DFT results

Crystal & Symmetry & Case & Method & Result \\
\hline
Sn$_6$NiPd & P-1, no. 2 & - & SOGGA & calculated VBM–CBM gap 0.0 eV \\
NiCoZr$_4$ & I422, no. 97 & - & PET-OMat-S (machine-learned potential) & K$_0$ 106 GPa \\
InScN$_2$ & P3m1, no. 156 & uniaxial [0001] strain of -2.4% & HSE & calculated direct band gap 1.798 eV \\
K3Rb3H4Br2 & C2 & - & r²SCAN & effective mass of electrons 0.65 mₑ \\